DFT results

TaRuW2Mo2 (I4/mmm) by rMS-RPBEl → DOS near E<sub>F</sub> (about ±0.4 eV) 0.944 states/eV per atom